formula  space group  system  theory  result  experiment
ZrPd2In (110)  P4/mmm  4.8 Å thin film  r2SCAN  calculated band gap 0.00 eV  bulk ZrPd2In (Heusler, Fm-3m): band gap = 0 eV (a metal, no gap)
Ti4ZnInN2  P-6m2  substitutional S impurity at the N site, 1 of 8 replaced  HSE06  density of states within about 0.4 eV of the Fermi level 0.326 states/eV per atom  -